DFT results

Mg2RuSn (P63/mmc), neutral Sn-on-Mg antisite, 32-atom cell, from the pure elements by OFR2 (remark: doubtful: it includes the strain energy of another functional's geometry) -> formation energy -0.24 eV
ScHf2Co4Si4 (C2/m), neutral Sc-on-Hf antisite, 33-atom cell, from the pure elements by AM05 (remark: doubtful: it includes the strain energy of another functional's geometry) -> formation energy 0.36 eV
Pb3SnS4 (R-3m), neutral Sn_i defect, 32-atom cell, μi = μi(pure element) by mBEEF (remark: doubtful: it includes the strain energy of another functional's geometry) -> formation energy 3.00 eV
Ti3Ir2NiInAl2 (Amm2), neutral Ni-on-Ir antisite, 27-atom cell, from the pure elements by r2SCAN -> formation energy 1.39 eV
Ca2Au3Zn4Al (P-4m2), neutral Al_Au defect (5-fold site), 30-atom cell, μi = μi(pure element) by HSE06 (remark: doubtful: it includes the strain energy of another functional's geometry) -> formation energy 1.06 eV
Sr14CaMg (P4/mmm), neutral Ca-on-Sr antisite (site 3 of 5), 32-atom cell, from the pure elements by PET-OMat-S (machine-learned potential) -> formation energy 0.02 eV
HgS (mercury(II) sulfide) (P4_2/mnm), neutral V_Hg defect, 32-atom cell, Hg-rich growth conditions by GAM -> formation energy 2.51 eV
Ac2MnNiO6 (C2/m), neutral Ni-on-Mn antisite, 40-atom cell, from the pure elements by PBEsol -> formation energy 3.07 eV
In7GaAsSb7 (Cm), neutral V_Sb defect (site 5 of 7), 48-atom cell, μi = μi(pure element) by optPBE-vdW (remark: doubtful: it includes the strain energy of another functional's geometry) -> formation energy 1.04 eV
CuCoAs (P4/nmm), neutral Co-on-Cu antisite, 24-atom cell, from the pure elements by HSE06 (remark: doubtful: it includes the strain energy of another functional's geometry) -> formation energy 0.06 eV
Ca3Cu2Mn2As4 (P-3m1), neutral V_As defect (4-fold site), 33-atom cell, μi = μi(pure element) by r2SCAN -> formation energy 4.03 eV
Nb2WMoSe8 (P-6m2), neutral W_Se defect (site 3 of 4), 36-atom cell, μi = μi(pure element) by HSE06+D3(BJ) (remark: doubtful: it includes the strain energy of another functional's geometry) -> formation energy 5.12 eV
RhAgTe4 (P2/m), neutral V_Te defect (3-fold site), 24-atom cell, μi = μi(pure element) by LDA (remark: doubtful: it includes the strain energy of another functional's geometry) -> formation energy 1.86 eV
NaInGe (F-43m), neutral Ge interstitial, 24-atom cell, from the pure elements by LDA -> formation energy 1.70 eV
Zr2Nb (P4/nmm), neutral Nb vacancy, 24-atom cell, Nb-rich by PET-OMAD-S (machine-learned potential) -> formation energy 1.90 eV
Ca4LaSe5 (I4/mmm), neutral Se vacancy (next to 2 Ca and 4 La), 30-atom cell, from the pure elements by PET-OMat-S (machine-learned potential) -> formation energy 4.85 eV